Calculated properties

| Formula | Symmetry | System | Method | Remark | E_ads(dissociated H2O, adjacent fragments, this run's functional) [eV] |
|---|---|---|---|---|---|
| HfBa2O4 (001) | I4/mmm | - | r²SCAN | on (001), O next to Ba, H to O | -1.20 |
| calcium scandate (CaSc2O4) | Pnma | (001) slab | r²SCAN | on (001), O next to Ca and Sc, H to O | -1.12 |
| La3AlO6 | Cmc21 | (110) surface | r²SCAN | on (110), O next to La, H to O | -1.18 |